DFT results

hydroxylated α-cristobalite SiO2(101) (single silanols, 4.9 OH/nm²), O atom (in C6H20GeHfN3O3; bonded to Ge and Hf; accepting an H bond from O) of the adsorbed product of the step Ge-O-H* + Hf(NMe2)4 → Ge-O-Hf(NMe2)3* + HNMe2 (earlier: GeCl4 binds at O-H and loses Cl as HCl, then H2O replaces the grafted group's Cl with OH, releasing HCl (three times)), surface concentration Γ = 0.61 nm⁻² | HSE06 ΔSCF on r²SCAN+rVV10 geometries (remark: not checked against measurements; the product may have lower forms) | O 1s CLS relative to O coordinated to 2 H in an isolated H2O molecule -3.59 eV
amorphous InGaZnO4 generated with a cooling rate of 270 K/ps, Ga atom (bonded to 4 O; 2.48 Å from the defect) at an O vacancy (charge +2; the missing O was bonded to 1 In, 1 Ga and 1 Zn; nearest metals Zn at 2.0 Å, In at 2.3 Å, Ga at 2.5 Å, Zn at 3.1 Å and In at 3.3 Å) | r2SCAN meta-GGA (remark: not checked against measurements; a learned potential made the glass; without the cell's charged background, about 0.2 eV higher per unit of positive charge; with the core hole its sign may differ) | Ga 1s XPS binding energy shift (initial-state approximation) referenced to the mean of all Ga sites in the defect-free film 0.55 eV | initial-state contribution to the Ga 1s binding energy shift, referenced to the same atom with no defect present 0.69 eV
cyclo[CH2CH2CH2CHCH]* + * → cyclo[CH2CH2CHCHCH]* + H* over Ru(10-11) | r²SCAN+rVV10//rev-vdW-DF2 (remark: not checked against measurements) | reaction energy with each species adsorbed separately -0.59 eV
monoclinic hafnia, nearest-neighbor V_O–In_Hf pair, charge +2, spin 1/2, on the O site with 3 Hf at a mean 2.08 Å, about C1 symmetry, nucleus: O with 3 Hf at 2.04 to 2.20 Å, 2.5 Å from the atom with the most spin | r²SCAN on HSE06 geometries | ¹⁷O quadrupole coupling constant -2.81 MHz | net unpaired spin inside the atomic Voronoi polyhedron 0.158 electrons
Si(100)(2×1) with two F atoms per dimer (one on each Si), etch step (*Si)2(*SiF)Si• + NF3(g) → (*Si)2(*SiF)SiF + NF2(g) (the dangling bond taking F from NF3), 1.18 nm² slab model | RPBE//r²SCAN+rVV10 (remark: not checked against measurements) | adsorption energy E_ads before reaction (negative = exothermic) 0.20 eV | reaction energy ΔE_r (free reactants → free products) -2.90 eV | reaction energy before product desorption (relative to isolated reactants) -2.82 eV | E_des of the gaseous product -0.08 eV
HCl_ads on molybdenum (110) | optB88-vdW//rev-vdW-DF2 (remark: the same calculation in rev-vdW-DF2 missed its lab check; some starts fell apart, so it may be short-lived) | E_ads (negative if bound) -0.37 eV
4H-silicon carbide (P63mc), Pt_i, total magnetization (μB): 0 for q = +2, 1 for q = +1 | r2SCAN meta-GGA (remark: such barriers missed their lab check, and real ones can be far lower) | classical h⁺ capture barrier (CCD curve crossing, q_initial = +1) 0.05 eV | activation barrier for capture of a hole at charge +1, Marcus model 0.02 eV
N atom adsorbed on the Ir(211) surface | rev-vdW-DF2 | net atoms-in-molecules (AIM) charge of the adsorbate -0.68 e | work-function difference between the surface with and without the adsorbate, one adsorbate per 1.09 nm² 0.16 eV | highest harmonic wavenumber of the adsorbate 611 cm⁻¹